Relaxed structures from a DFT study of an O vacancy near the interface of amorphous Al2O3 on β-Ga2O3(-201)

They can include metastable forms and reference structures, such as a clean host or a free molecule. Learned potentials proposed many of the starting structures, and made any amorphous part.

A reaction's end (Al48Ga60H2O161, charge +2), relaxed in r2SCAN:
271
Lattice="10.5862 0 0 0.3246 10.5813 0 0 0 25.3893" pbc="T T T"
Al 0.468 9.938 0.04
Ga 5.962 8.69 0.116
Ga 3.682 6.665 0.23
Ga 9.886 2.259 0.371
Ga 1.713 4.242 0.426
Ga 7.842 0.149 0.451
O 3.4 4.856 0.805
O 5.452 6.948 0.771
O 7.608 9.069 1.011
O 1.007 2.675 1.056
O 0.427 5.523 1.058
O 4.762 9.961 1.096
O 9.598 0.477 1.188
O 6.2 4.026 1.193
O 8.399 6.136 1.167
O 6.661 1.439 1.284
O 3.871 1.905 1.271
O 2.606 7.701 1.276
O 10.49 8.496 1.311
O 1.853 10.432 1.316
O 8.784 3.384 1.398
Ga 6.447 5.891 2.031
Ga 4.336 3.769 2.111
Ga 2.079 1.607 2.243
Ga 1.042 7.182 2.246
Ga 8.692 8.022 2.189
Ga 3.208 9.275 2.182
Ga 5.065 0.796 2.454
Ga 7.27 2.9 2.534
Ga 9.371 4.947 2.488
Ga 10.848 10.109 2.641
O 4.936 5.317 3.135
O 7.121 7.361 3.149
O 2.76 3.217 3.167
O 3.32 0.373 3.312
O 9.901 6.71 3.261
O 5.506 2.522 3.357
O 7.671 4.635 3.378
O 2.076 6.032 3.429
O 4.292 8.184 3.416
O 1.496 8.829 3.411
O 0.634 1.079 3.486
O 9.259 9.443 3.452
O 6.465 10.247 3.509
O 8.337 1.757 3.613
O 10.523 3.92 3.557
Ga 3.783 6.498 3.971
Ga 5.99 8.529 4.024
Ga 1.655 4.362 4.076
Ga 7.8 0.092 4.169
Ga 10.019 2.261 4.165
Ga 9.767 6.869 5.136
Ga 3.205 0.505 5.17
Ga 5.388 2.634 5.219
Ga 7.574 4.756 5.229
Ga 1.394 8.94 5.255
O 4.907 0.942 5.73
O 9.281 5.194 5.739
O 7.088 3.067 5.767
O 0.86 7.266 5.751
O 3.078 9.416 5.764
O 4.232 3.831 5.947
O 1.499 4.476 5.942
O 3.674 6.596 5.876
O 5.873 8.697 5.906
O 7.697 0.245 6.009
O 2.072 1.701 5.971
O 9.883 2.378 6.011
O 6.418 5.951 5.951
O 8.62 8.041 5.952
O 10.805 10.154 5.984
Ga 4.862 5.37 6.944
Ga 0.518 1.119 6.987
Ga 8.119 2.011 7.026
Ga 2.69 3.238 6.973
Ga 10.303 4.128 6.997
Ga 1.911 6.219 6.965
Ga 7.065 7.475 6.958
Ga 4.11 8.337 6.952
Ga 9.247 9.572 6.985
Ga 6.267 10.466 6.984
O 9.331 0.757 8.014
O 6.562 1.425 8.024
O 0.933 2.881 8.001
O 8.747 3.553 8.031
O 3.119 5.006 7.99
O 0.365 5.641 8.02
O 5.292 7.107 7.981
O 2.541 7.761 7.973
O 7.474 9.21 7.997
O 4.731 9.873 7.995
O 1.549 0.055 8.234
O 3.73 2.181 8.218
O 5.899 4.31 8.221
O 8.089 6.413 8.228
O 10.275 8.517 8.237
Ga 3.253 0.492 8.761
Ga 5.414 2.632 8.786
Ga 7.587 4.744 8.8
Ga 9.789 6.833 8.784
Ga 1.394 8.947 8.77
Ga 5.196 7.221 9.838
Ga 7.369 9.334 9.849
Ga 9.215 0.876 9.861
Ga 0.813 3.007 9.85
Ga 3.005 5.121 9.851
O 0.316 1.332 10.438
O 2.504 3.448 10.425
O 6.876 7.664 10.449
O 4.687 5.565 10.455
O 9.046 9.786 10.456
O 3.142 0.619 10.632
O 10.24 4.191 10.648
O 4.031 8.408 10.617
O 1.271 9.068 10.642
O 6.208 10.537 10.622
O 8.061 2.069 10.656
O 5.31 2.75 10.659
O 7.486 4.859 10.677
O 1.851 6.305 10.664
O 9.684 6.959 10.662
Ga 1.371 0.251 11.628
Ga 6.489 1.5 11.631
Ga 8.684 3.617 11.649
Ga 2.483 7.838 11.639
Ga 4.661 9.95 11.604
Ga 3.549 2.387 11.66
Ga 5.715 4.498 11.707
Ga 0.286 5.726 11.658
Ga 7.912 6.591 11.693
Ga 10.111 8.7 11.66
O 4.759 1.155 12.722
O 2.008 1.778 12.658
O 6.943 3.259 12.748
O 4.148 3.928 12.687
O 6.355 6.026 12.728
O 8.565 8.116 12.7
O 2.908 9.582 12.651
O 10.728 10.245 12.675
O 9.137 5.373 12.756
O 0.711 7.499 12.771
O 7.492 0.426 12.876
O 9.709 2.549 12.88
O 1.304 4.663 12.881
O 5.69 8.885 12.86
O 3.472 6.834 12.968
Ga 9.202 0.862 13.341
Ga 0.833 2.973 13.374
Ga 7.386 9.305 13.378
Ga 2.985 5.128 13.456
Ga 5.182 7.229 13.457
Al 2.869 9.697 14.401
Al 4.702 1.196 14.506
Al 6.916 3.35 14.531
Al 9.162 5.43 14.548
Al 0.596 7.591 14.561
O 4.502 10.127 14.939
O 1.4 0.282 15.088
O 6.34 1.737 15.065
O 8.57 3.833 15.072
O 0.184 5.949 15.112
O 9.053 0.807 15.207
O 0.763 2.916 15.235
O 5.695 4.473 15.236
O 2.165 8.245 15.151
O 3.581 2.308 15.348
O 2.91 5.072 15.281
O 7.997 6.556 15.322
O 5.356 7.332 15.329
O 7.348 9.393 15.278
O 10.012 8.708 15.403
Al 6.391 5.989 15.941
Al 10.766 10.322 15.917
Al 7.227 0.504 16.03
Al 1.949 1.768 15.993
Al 4.062 3.903 16.104
Al 9.725 2.831 16.239
Al 5.553 8.99 16.183
Al 8.47 8.055 16.277
Al 1.348 5.154 16.444
O 5.619 0.079 17.025
Al 2.347 8.274 16.961
O 0.054 1.309 17.094
H 8.312 2.515 17.098
O 10.456 4.23 17.214
O 3.948 9.016 17.251
O 2.526 4.06 17.382
O 1.504 6.766 17.352
O 6.817 8.13 17.355
O 1.058 9.466 17.372
O 8.218 0.098 17.496
H 9.043 0.637 17.51
O 2.6 1.024 17.527
O 6.794 5.385 17.544
O 4.975 3.634 17.696
O 9.324 7.193 17.665
Al 4.079 0.115 17.893
Al 1.071 0.412 18.256
Al 8.198 6.025 18.393
Al 6.628 3.805 18.63
Al 3.64 4.165 18.718
Al 0.32 7.442 18.707
Al 10.149 4.146 18.943
Al 7.57 0.616 19.118
O 6.511 1.994 19.084
O 8.401 4.351 19.054
Al 6.588 8.293 19.127
O 4.339 0.477 19.648
O 3.925 5.649 19.6
O 10.663 5.784 19.573
O 2.021 7.996 19.579
O 4.869 8.367 19.701
O 7.494 6.885 19.752
O 7.424 9.655 19.828
O 1.078 0.209 19.931
O 0.379 2.905 19.877
O 10.227 8.625 19.903
O 9.034 0.739 19.986
O 3.385 2.962 20.002
Al 3.495 7.255 20.122
Al 5.07 2.15 20.206
O 5.791 3.986 20.297
Al 1.85 3.087 20.843
Al 4.377 9.74 20.784
Al 10.469 1.301 20.929
Al 1.163 9.148 20.854
Al 9.021 9.605 20.937
Al 5.002 5.371 21.177
Al 0.29 5.84 21.327
Al 7.973 6.526 21.427
O 1.631 4.679 21.675
O 2.877 9.441 21.738
O 4.061 6.881 21.772
O 5.463 1.672 21.914
O 9.21 5.256 21.86
O 10.57 10.248 21.933
O 1.524 1.823 21.96
O 6.364 6.246 22.032
O 0.893 7.351 21.985
O 8.639 8.052 21.967
O 5.499 9.399 22.084
O 7.79 0.009 22.34
O 9.466 2.231 22.263
O 4.317 4.334 22.534
Al 6.131 0.148 22.741
Al 5.464 7.676 22.815
Al 8.873 3.752 22.928
Al 5.553 3.134 22.964
Al 2.691 4.774 23.119
Al 9.238 0.668 23.253
O 7.153 3.713 23.493
Al 3.094 9.427 23.544
Al 1.727 1.734 23.688
Al 0.994 7.376 23.728
Al 8.62 8.291 23.724
O 6.897 7.967 23.974
O 3.054 0.548 24.085
O 2.13 3.422 24.12
O 2.242 6.142 24.169
O 9.88 7.044 24.243
O 4.261 8.179 24.166
O 1.523 8.964 24.252
O 0.229 1.04 24.365
O 9.747 4.155 24.419
O 9.408 9.74 24.414
O 5.25 2.424 24.515
O 6.171 10.529 24.483
O 8.25 1.679 24.69
Al 4.458 0.931 25.203
Al 6.845 2.86 25.248
Al 9.601 5.666 25.311

A reaction's end (Al48Ga60H2O161, charge +2), relaxed in r2SCAN:
271
Lattice="10.5862 0 0 0.3246 10.5813 0 0 0 25.3893" pbc="T T T"
Al 0.455 9.935 0.031
Ga 5.96 8.679 0.112
Ga 3.677 6.657 0.237
Ga 7.83 0.144 0.431
Ga 9.88 2.248 0.359
Ga 1.708 4.236 0.424
O 3.394 4.85 0.806
O 5.448 6.94 0.767
O 1.001 2.666 1.044
O 0.421 5.518 1.047
O 7.606 9.063 1.002
O 4.764 9.959 1.09
O 9.59 0.469 1.173
O 6.193 4.027 1.201
O 8.396 6.129 1.161
O 6.663 1.436 1.283
O 3.868 1.9 1.274
O 2.601 7.701 1.272
O 10.484 8.493 1.302
O 1.847 10.43 1.31
O 8.761 3.379 1.368
Ga 6.44 5.886 2.034
Ga 4.331 3.765 2.114
Ga 2.074 1.603 2.24
Ga 1.036 7.183 2.245
Ga 8.688 8.021 2.185
Ga 3.203 9.273 2.182
Ga 5.061 0.792 2.458
Ga 7.265 2.895 2.54
Ga 9.364 4.945 2.48
Ga 10.843 10.107 2.634
O 4.929 5.314 3.137
O 7.116 7.357 3.144
O 2.751 3.216 3.164
O 3.315 0.369 3.311
O 9.896 6.708 3.256
O 5.502 2.517 3.361
O 7.671 4.629 3.377
O 2.071 6.029 3.424
O 4.29 8.18 3.411
O 1.49 8.828 3.408
O 9.256 9.442 3.446
O 0.628 1.078 3.481
O 10.517 3.914 3.542
O 6.464 10.242 3.507
O 8.338 1.752 3.609
Ga 3.777 6.496 3.975
Ga 5.986 8.525 4.025
Ga 1.647 4.362 4.074
Ga 7.798 0.089 4.171
Ga 10.017 2.259 4.169
Ga 9.764 6.869 5.136
Ga 3.202 0.505 5.173
Ga 5.387 2.633 5.226
Ga 7.573 4.754 5.232
Ga 1.389 8.941 5.255
O 4.906 0.939 5.729
O 9.282 5.191 5.733
O 0.859 7.264 5.746
O 7.089 3.064 5.766
O 3.076 9.414 5.76
O 1.496 4.475 5.94
O 3.672 6.595 5.876
O 5.871 8.694 5.906
O 7.697 0.245 6.01
O 2.071 1.702 5.975
O 9.883 2.38 6.013
O 4.232 3.831 5.952
O 6.417 5.949 5.952
O 8.617 8.041 5.951
O 10.802 10.155 5.988
Ga 0.515 1.12 6.995
Ga 8.118 2.012 7.032
Ga 2.689 3.241 6.979
Ga 10.3 4.131 7.001
Ga 4.862 5.369 6.951
Ga 1.908 6.22 6.966
Ga 7.064 7.473 6.963
Ga 4.109 8.336 6.952
Ga 9.244 9.571 6.991
Ga 6.267 10.466 6.986
O 9.33 0.761 8.02
O 6.56 1.426 8.026
O 0.932 2.888 8.006
O 8.746 3.556 8.036
O 3.117 5.007 7.993
O 0.361 5.643 8.021
O 5.29 7.107 7.983
O 2.538 7.764 7.967
O 7.473 9.21 7.998
O 4.73 9.873 7.992
O 1.549 0.056 8.235
O 3.733 2.183 8.222
O 5.902 4.309 8.227
O 8.09 6.41 8.23
O 10.274 8.511 8.237
Ga 3.253 0.493 8.759
Ga 5.416 2.633 8.797
Ga 7.587 4.746 8.817
Ga 9.787 6.831 8.798
Ga 1.392 8.946 8.771
Ga 5.193 7.225 9.844
Ga 9.216 0.889 9.87
Ga 0.81 3.026 9.857
Ga 3.002 5.129 9.857
Ga 7.368 9.335 9.854
O 0.32 1.348 10.442
O 2.507 3.453 10.432
O 6.875 7.665 10.449
O 9.049 9.792 10.445
O 4.688 5.566 10.458
O 3.15 0.621 10.628
O 4.024 8.417 10.609
O 1.269 9.075 10.638
O 6.218 10.545 10.63
O 8.071 2.086 10.677
O 5.322 2.755 10.672
O 10.24 4.207 10.669
O 7.488 4.866 10.695
O 1.843 6.318 10.652
O 9.672 6.956 10.674
Ga 1.378 0.25 11.62
Ga 2.477 7.848 11.636
Ga 4.659 9.957 11.604
Ga 6.503 1.503 11.65
Ga 3.567 2.388 11.66
Ga 8.685 3.638 11.682
Ga 5.719 4.507 11.723
Ga 0.284 5.747 11.677
Ga 7.906 6.598 11.719
Ga 10.101 8.711 11.664
O 4.773 1.156 12.729
O 2.031 1.768 12.654
O 4.157 3.928 12.699
O 6.343 6.04 12.734
O 8.549 8.135 12.689
O 2.898 9.589 12.662
O 10.729 10.261 12.654
O 6.953 3.277 12.784
O 9.116 5.368 12.822
O 0.7 7.5 12.762
O 5.674 8.901 12.848
O 7.527 0.44 12.885
O 9.726 2.583 12.904
O 1.322 4.682 12.87
O 3.469 6.837 12.948
Ga 9.238 0.884 13.343
Ga 0.871 2.986 13.328
Ga 7.371 9.323 13.371
Ga 2.997 5.141 13.456
Ga 5.169 7.249 13.452
Al 2.808 9.711 14.421
Al 4.713 1.191 14.517
Al 6.9 3.348 14.571
Al 9.135 5.44 14.634
Al 0.575 7.604 14.555
O 4.459 10.149 14.975
O 6.338 1.729 15.083
O 0.19 5.945 15.122
O 2.164 8.217 15.142
O 1.318 0.234 15.155
O 9.091 1 15.216
O 0.849 2.907 15.185
O 8.555 3.79 15.215
O 7.247 9.456 15.233
O 5.705 4.501 15.282
O 2.916 5.072 15.278
O 5.322 7.357 15.31
O 10.001 8.722 15.334
O 3.589 2.298 15.367
O 8.006 6.596 15.396
Al 7.343 0.523 16.044
Al 1.954 1.697 15.979
Al 6.387 6.071 15.974
Al 9.867 2.739 16.101
Al 4.061 3.903 16.101
Al 10.54 10.307 16.127
Al 5.547 9.014 16.154
Al 1.358 5.165 16.429
Al 8.491 8.249 16.395
Al 2.325 8.282 16.939
O 5.638 0.112 17.137
O 0.068 1.373 17.121
O 10.459 4.157 17.168
O 8.795 10.033 17.164
H 7.878 1.707 17.255
O 6.747 8.097 17.329
O 3.935 9 17.253
O 2.542 4.099 17.393
O 1.507 6.766 17.358
O 1.036 9.447 17.436
O 2.595 1.009 17.546
O 6.736 5.418 17.584
O 4.978 3.581 17.721
O 9.336 7.193 17.68
Al 4.036 0.057 17.925
H 6.028 1.565 18.191
Al 1.048 0.426 18.273
Al 8.209 6.024 18.359
Al 6.586 3.889 18.636
Al 7.917 0.403 18.664
Al 3.637 4.156 18.725
Al 0.324 7.452 18.695
Al 10.164 4.119 18.899
O 8.395 4.287 18.941
O 6.471 1.903 19.003
Al 6.594 8.292 19.097
O 10.648 5.759 19.547
O 3.993 5.631 19.6
O 2.032 7.961 19.611
O 4.315 0.476 19.676
O 7.492 6.862 19.735
O 4.881 8.374 19.702
O 7.528 9.66 19.657
O 9.105 0.742 19.844
O 1.126 0.199 19.946
O 0.394 2.903 19.867
O 10.241 8.617 19.912
O 3.387 2.97 20.023
Al 3.522 7.237 20.113
Al 5.028 2.12 20.256
O 5.827 3.921 20.313
Al 4.367 9.727 20.801
Al 10.479 1.296 20.896
Al 1.844 3.092 20.853
Al 1.169 9.136 20.856
Al 9.006 9.628 20.886
Al 5.025 5.352 21.184
Al 0.289 5.839 21.302
Al 7.979 6.536 21.411
O 1.638 4.689 21.667
O 9.205 5.255 21.833
O 4.076 6.867 21.77
O 2.88 9.432 21.762
O 5.453 1.667 21.936
O 8.617 8.072 21.945
O 10.552 10.267 21.899
O 1.525 1.827 21.964
O 6.378 6.232 22.027
O 0.877 7.344 21.986
O 5.527 9.385 22.065
O 9.456 2.232 22.222
O 7.788 0.033 22.279
O 4.324 4.323 22.532
Al 6.142 0.141 22.732
Al 5.471 7.669 22.811
Al 8.872 3.75 22.909
Al 5.557 3.129 22.987
Al 2.695 4.778 23.116
Al 9.233 0.67 23.223
O 7.157 3.716 23.493
Al 3.089 9.425 23.563
Al 1.729 1.734 23.691
Al 0.989 7.369 23.726
Al 8.619 8.284 23.708
O 6.899 7.956 23.97
O 3.057 0.548 24.093
O 2.133 3.425 24.116
O 2.25 6.147 24.165
O 9.872 7.038 24.233
O 4.27 8.184 24.163
O 0.223 1.038 24.349
O 1.513 8.959 24.251
O 9.748 4.154 24.397
O 9.395 9.741 24.387
O 5.26 2.424 24.535
O 6.184 10.526 24.475
O 8.247 1.673 24.671
Al 4.468 0.927 25.208
Al 6.863 2.864 25.263
Al 9.595 5.658 25.302

A reaction's end (Al48Ga60H2O161, charge +2), relaxed in r2SCAN:
271
Lattice="10.5862 0 0 0.3246 10.5813 0 0 0 25.3893" pbc="T T T"
Al 0.463 9.923 0.043
Ga 5.965 8.676 0.122
Ga 3.682 6.655 0.233
Ga 7.84 0.138 0.449
Ga 9.884 2.247 0.373
Ga 1.712 4.234 0.424
O 3.399 4.847 0.807
O 5.451 6.938 0.779
O 7.606 9.061 1.02
O 1.007 2.666 1.055
O 0.424 5.514 1.057
O 4.763 9.951 1.096
O 9.596 0.467 1.19
O 6.202 4.015 1.189
O 8.397 6.127 1.171
O 6.66 1.431 1.282
O 3.873 1.895 1.27
O 2.607 7.692 1.278
O 10.489 8.487 1.314
O 1.852 10.423 1.317
O 8.791 3.377 1.403
Ga 6.451 5.882 2.035
Ga 4.337 3.76 2.111
Ga 2.079 1.599 2.242
Ga 1.043 7.175 2.248
Ga 8.693 8.015 2.194
Ga 3.208 9.267 2.184
Ga 5.066 0.789 2.454
Ga 7.272 2.893 2.53
Ga 9.375 4.94 2.49
Ga 10.849 10.103 2.644
O 4.938 5.308 3.136
O 2.761 3.209 3.168
O 7.123 7.353 3.156
O 3.321 0.368 3.312
O 9.902 6.704 3.263
O 5.508 2.516 3.357
O 7.672 4.629 3.378
O 2.078 6.025 3.43
O 4.293 8.178 3.418
O 1.498 8.823 3.413
O 0.635 1.074 3.488
O 9.261 9.437 3.457
O 6.465 10.242 3.512
O 8.337 1.752 3.615
O 10.525 3.915 3.561
Ga 3.786 6.491 3.972
Ga 5.991 8.524 4.026
Ga 1.658 4.356 4.077
Ga 7.801 0.087 4.172
Ga 10.019 2.256 4.167
Ga 9.769 6.869 5.139
Ga 3.207 0.505 5.171
Ga 5.391 2.634 5.22
Ga 7.574 4.755 5.229
Ga 1.397 8.94 5.257
O 4.909 0.942 5.733
O 9.281 5.193 5.739
O 7.089 3.067 5.771
O 0.862 7.266 5.752
O 3.08 9.418 5.766
O 1.503 4.476 5.942
O 3.678 6.595 5.877
O 5.875 8.696 5.909
O 7.7 0.245 6.012
O 2.077 1.703 5.973
O 9.885 2.378 6.012
O 4.236 3.831 5.951
O 6.42 5.949 5.956
O 8.622 8.041 5.957
O 10.807 10.154 5.989
Ga 0.52 1.121 6.989
Ga 8.121 2.012 7.029
Ga 2.694 3.241 6.977
Ga 10.305 4.131 6.996
Ga 4.865 5.369 6.95
Ga 1.914 6.22 6.964
Ga 7.067 7.474 6.962
Ga 4.115 8.336 6.951
Ga 9.249 9.572 6.989
Ga 6.271 10.467 6.985
O 9.334 0.76 8.017
O 6.565 1.425 8.031
O 0.937 2.888 8
O 8.75 3.554 8.037
O 3.122 5.01 7.995
O 0.366 5.644 8.019
O 5.295 7.108 7.985
O 2.545 7.764 7.97
O 7.476 9.211 8.001
O 4.737 9.872 7.998
O 1.553 0.059 8.235
O 3.735 2.184 8.225
O 5.9 4.31 8.23
O 8.091 6.413 8.234
O 10.276 8.516 8.24
Ga 3.258 0.493 8.758
Ga 5.419 2.632 8.796
Ga 7.588 4.745 8.807
Ga 9.791 6.833 8.79
Ga 1.397 8.948 8.766
Ga 0.816 3.031 9.847
Ga 5.196 7.229 9.843
Ga 9.221 0.891 9.864
Ga 3.004 5.138 9.857
Ga 7.37 9.341 9.852
O 0.324 1.354 10.434
O 2.508 3.462 10.431
O 4.688 5.573 10.463
O 6.877 7.672 10.454
O 9.047 9.801 10.455
O 3.16 0.623 10.627
O 10.247 4.226 10.638
O 4.036 8.421 10.621
O 1.272 9.082 10.633
O 8.072 2.082 10.672
O 5.321 2.753 10.673
O 7.483 4.863 10.688
O 1.849 6.335 10.653
O 9.674 6.97 10.667
O 6.23 10.546 10.653
Ga 1.381 0.257 11.609
Ga 8.698 3.643 11.647
Ga 2.481 7.859 11.641
Ga 4.665 9.96 11.615
Ga 6.511 1.508 11.662
Ga 3.572 2.394 11.653
Ga 5.717 4.505 11.72
Ga 0.288 5.76 11.662
Ga 7.909 6.603 11.705
Ga 10.107 8.721 11.657
O 2.04 1.771 12.643
O 4.773 1.157 12.743
O 4.15 3.938 12.697
O 6.351 6.035 12.734
O 8.562 8.132 12.705
O 2.893 9.593 12.655
O 10.733 10.27 12.655
O 6.945 3.25 12.775
O 9.119 5.374 12.779
O 0.685 7.525 12.771
O 7.535 0.456 12.926
O 9.752 2.607 12.856
O 1.326 4.708 12.862
O 5.693 8.9 12.862
O 3.469 6.855 12.963
Ga 9.259 0.917 13.344
Ga 0.893 3.002 13.309
Ga 7.391 9.331 13.373
Ga 2.998 5.155 13.468
Ga 5.178 7.246 13.451
Al 2.782 9.716 14.411
Al 4.66 1.174 14.524
Al 6.901 3.305 14.553
Al 9.131 5.425 14.576
Al 0.513 7.65 14.563
O 4.439 10.103 14.944
O 1.339 0.276 15.145
O 6.313 1.699 15.135
O 8.555 3.803 15.143
O 10.736 5.984 15.106
O 9.239 1.108 15.185
O 0.895 2.985 15.162
O 2.095 8.252 15.151
O 5.694 4.443 15.256
O 2.92 5.087 15.292
O 7.968 6.553 15.343
O 5.302 7.291 15.326
O 7.268 9.366 15.261
O 3.573 2.29 15.384
O 9.931 8.786 15.414
Al 1.931 1.738 16.035
Al 9.903 2.772 16.028
Al 6.366 5.978 15.956
Al 7.003 0.378 16.134
Al 4.045 3.891 16.117
Al 10.593 10.424 16.072
Al 5.435 8.921 16.188
Al 8.419 8.087 16.299
Al 1.34 5.169 16.419
Al 2.244 8.305 16.954
O 0.18 1.46 17.093
O 10.44 4.197 17.145
O 5.828 10.576 17.058
O 8.242 0.117 17.321
H 8.466 2.115 17.258
H 8.396 2.87 17.3
O 1.447 6.779 17.349
O 6.754 8.091 17.344
O 3.866 8.962 17.267
O 2.509 4.081 17.395
O 0.976 9.51 17.422
O 2.602 1.001 17.574
O 6.774 5.359 17.558
O 4.959 3.617 17.715
O 9.288 7.2 17.671
Al 4.006 0.035 17.956
Al 1.04 0.459 18.293
Al 8.197 5.998 18.384
Al 6.585 3.811 18.669
Al 3.621 4.144 18.729
Al 0.29 7.436 18.712
Al 10.184 4.117 18.891
Al 7.697 0.556 18.963
O 6.574 1.96 19.023
O 8.417 4.292 18.981
Al 6.593 8.278 19.122
O 3.944 5.624 19.608
O 10.646 5.758 19.552
O 2.015 7.97 19.592
O 4.346 0.445 19.678
O 7.484 6.846 19.75
O 4.871 8.36 19.698
O 7.473 9.641 19.764
O 0.406 2.889 19.856
O 10.225 8.603 19.922
O 1.103 0.192 19.959
O 9.074 0.719 19.965
O 3.408 2.933 20.008
Al 3.5 7.235 20.112
Al 5.115 2.092 20.182
O 5.814 3.949 20.325
Al 1.868 3.062 20.84
Al 4.378 9.712 20.811
Al 10.481 1.282 20.94
Al 1.164 9.126 20.862
Al 9.017 9.605 20.925
Al 5.004 5.352 21.186
Al 0.288 5.814 21.311
Al 7.972 6.514 21.429
O 1.636 4.66 21.662
O 9.205 5.236 21.846
O 4.068 6.869 21.768
O 2.879 9.417 21.758
O 5.477 1.647 21.906
O 10.572 10.233 21.941
O 1.524 1.813 21.968
O 6.367 6.224 22.041
O 0.884 7.321 21.985
O 8.625 8.044 21.964
O 5.52 9.371 22.086
O 9.47 2.216 22.26
O 8.12 10.578 22.332
O 4.314 4.316 22.535
Al 6.14 0.132 22.739
Al 5.468 7.655 22.823
Al 8.87 3.736 22.923
Al 5.553 3.112 22.95
Al 2.687 4.758 23.115
Al 9.239 0.653 23.252
O 7.15 3.696 23.486
Al 3.086 9.407 23.561
Al 1.727 1.72 23.695
Al 0.987 7.355 23.726
Al 8.617 8.279 23.721
O 6.898 7.947 23.984
O 3.052 0.53 24.092
O 2.127 3.41 24.121
O 2.239 6.125 24.169
O 9.873 7.03 24.243
O 4.261 8.161 24.172
O 1.514 8.942 24.258
O 0.227 1.025 24.368
O 9.741 4.146 24.415
O 9.401 9.728 24.417
O 5.246 2.407 24.506
O 6.176 10.514 24.483
O 8.25 1.669 24.69
Al 4.46 0.916 25.203
Al 6.839 2.848 25.24
Al 9.595 5.653 25.312
